Simulation summary

Crystal & Symmetry & Case & Method & Remark & Energy of defect formation with the Fermi level at the gap centre [eV] \\
\hline
Ge$_4$SeS$_3$ & #2 & S$_{\mathrm{i}}$ center, in the growth limit that most favours this defect & r2SCAN+rVV10 with HSE06 band edges & further charges may be stable & 1.82 \\